DFT results

r²SCAN on r²SCAN+rVV10 geometries predicts that a surface Ni atom (bonded to 6 Al and 4 Ni, and to Al of the adsorbate; 0.2 Å below the adsorbate-free surface's top heavy atom) beside intact adsorbed AlCl3 on pristine NiAl (110) facet (1.08 nm⁻² coverage) has an atoms-in-molecules (AIM) charge on Ni in the ground state of -2.42 e and a final-state Bader charge of Ni, including the core-hole charge of -1.66 e.